Computed values

compound, system, functional, remark, result
SiI3N(C(CH3)(NCH(CH3)2))(CH(CH3)2)/NiSi2(111) (Si-terminated), -, RPBE//rev-vdW-DF2, "the same calculation in rev-vdW-DF2 missed its lab check; a lower, chelated state may have been missed", "adsorption energy (negative if bound) 0.97 eV; formation energy (against CH4(g), NH3(g), SiH4(g), HI(g) and H2(g)) 7.48 eV"
adsorbed N2 on clean anatase-TiO2(101), "intact molecule, surface coverage 0.86 nm^-2", RPBE-D3//r2SCAN+rVV10, -, adsorption energy (negative if bound) -0.22 eV
NH adsorbed on bare Ru(0001), "coverage 0.99 per nm², intact", rev-vdW-DF2, the same calculation in r2SCAN+rVV10 missed its lab check, adsorption energy (negative if bound) -5.39 eV
CH2NH adsorbed on Si-terminated TaSi2(10-12), -, rev-vdW-DF2, this method missed its lab check; the surface itself rearranges, "adsorption energy (negative if bound) -2.04 eV; formation energy (against CH4(g), NH3(g) and H2(g)) 0.36 eV"